SrCa3Sc2Ru2O12 (R3) | DFT (PBE) | heat of formation -2.48 eV atom⁻¹
(110)-oriented LiPd₂Cu surface (Fm3̄m), 8.5-Å-thick slab | DFT (PBEsol) | E_vac − EF 4.36 eV
TiNbCN (P-1), neutral N-on-C antisite, 32-atom cell, from the pure elements | DFT (r2SCAN) | defect formation enthalpy ΔHf -1.28 eV
(112̄0)-oriented PbSnSSe surface (R3m), 6.4-Å-thick slab | r2SCAN+rVV10 | γ_surf 0.54 J m-2
fcc Ru, Zn_Ru defect, substituted fraction x = 1/27 | MACE-MPA-0 (machine-learned potential) | substitutional energy 0.23 eV
Ge₂P₂Te (P3̄m1), two-dimensional structure, 3L | PBE+D3(BJ) | average nearest-neighbor distance 2.429 Å | separation of the outermost nuclei along the surface normal 27.98 Å | average spacing between neighboring layers 10.12 Å
Ti₃Nb₂N₅ (I4/mmm) | DFT (PBEsol) | calculated band gap 0.00 eV
Zr₃TiTe₈ (P2/m) | optB88-vdW (remark: doubtful: the average over energy may be far from the value at the Fermi level itself, and can even change the other way) | DOS near EF (about ±0.4 eV) 0.354 states/eV per atom
CdI2-type MgBr2 (P-3m1), Se substituting for Br, under -0.5% of biaxial strain in the (0001) plane, 1 in 18 | MACE-MPA-0+D3(BJ) (machine-learned potential) | substitutional energy 2.02 eV
SiS₂, (110)-oriented film, ~14 Å thick, outermost S replaced by O | hybrid DFT (HSE06) | calculated band gap 4.31 eV
ScCdAlO₄ (R3m), neutral Cd_Sc defect, 28-atom supercell | DFT (PBEsol) | net spin magnetic moment per cell 1 Bohr magnetons | largest local magnetic moment (spin contribution) 0.120 Bohr magnetons
Mg3HgSTe3 (P3m1), (11-20) surface, 4.5 Å film | DFT (PBEsol) | average nearest-neighbor distance 2.596 Å | distance between the top and bottom atomic planes of the slab 3.030 Å | smallest interatomic separation 2.374 Å
(010)-oriented AlBNP surface (Cm), 6.1-Å-thick slab | DFT (PBEsol) | ionization potential (IP) 4.99 eV
Sn3SiS8 (C2) | DFT (PBE) | heat of formation -0.37 eV atom⁻¹
(100)-oriented alpha-CdSO₄ surface, 13.2-Å-thick slab | PW91 | ionization potential (IP) 7.70 eV
HfSn₃S₈ (P2/m), As_S defect (site 2 of 4), 12.5% As doping | DFT (LDA) | calculated gap between the highest occupied and lowest unoccupied levels 0.000 eV
Pt₂GeSi (Pmn2₁) | PET-OMat-S (machine-learned potential) | atomic volume 16.1 A^3/atom
Bi₂ZrWO₈ (C2), neutral V_O defect (site 1 of 4), 24-atom supercell | HSE06@PBE | calculated gap between the highest occupied and lowest unoccupied levels 1.624 eV
rock-salt HfN (Fm3̄m), neutral V_Hf defect, 32-atom supercell, N-rich conditions | PET-MAD-S 1.6 (machine-learned potential) | defect formation enthalpy ΔHf -2.18 eV
GaAl6As7 (Cm), neutral As vacancy (site 6 of 7), 42-atom cell | DFT (r2SCAN) | calculated gap between the highest occupied and lowest unoccupied levels 0.000 eV
LaSc2GaO6 (R3) | MACE-MPA-0 (machine-learned potential) | atomic volume 12.3 A^3/atom
BiSbSe₃ (R3m), two-dimensional structure, 1 layer thick | PET-OMat-S+D3(BJ) (machine-learned potential) | cleaving energy 0.37 J m-2
B₃Al₂As₅ (C2), Ge_B defect (site 2 of 2), 16.7% Ge doping | DFT (PBE) | lattice parameter a 11.52 Å | cell parameter along the b axis 5.293 Å | lattice parameter c 8.259 Å | mean distance between the dopant and its 4 nearest neighbours 2.483 Å | relative change in volume per atom 5.640 %
W4Se5Te3 (Pm), neutral W-on-Se antisite (site 2 of 5), 24-atom cell | DFT (PBE) (remark: doubtful) | net spin magnetic moment per cell 0.326 Bohr magnetons | largest local magnetic moment (spin contribution) 0.175 Bohr magnetons